First-principles data

According to MACE-MPA-0 (machine-learned potential), Ba4SrCaO6 (C2/m) has a ΔHf of -2.66 eV/atom.

According to DFT-HSE06, Zn₃Al₂Se₆ (R3, #146) has a ΔHf of -0.92 eV/atom.

At the BLYP level, Ti₂FeIr₂PdZnGa (I2₁2₁2₁, #24) (remark: doubtful: it includes the strain energy of another functional's geometry) shows a ΔHf of -0.56 eV/atom.

At the mBEEF level, Sc2ZrNi4Si4 (Immm) (remark: doubtful: it includes the strain energy of another functional's geometry) shows a ΔHf of -0.84 eV/atom.

At the MACE-MPA-0 (machine-learned potential) level, SrCa₂Nb₃O₉ (P3̄m1, #164) shows a ΔHf of -2.85 eV/atom.

According to PBEsol+D3(BJ), Ga6PAs5 (C2) (remark: doubtful: it includes the strain energy of another functional's geometry) has a ΔHf of -0.27 eV/atom.

At the DFT-r2SCAN level, Cd₂SePo (I4̄2d, #122) shows a ΔHf of -0.55 eV/atom.

At the SOGGA level, K4NaLiB2P4 (Cm) shows a ΔHf of -0.31 eV/atom.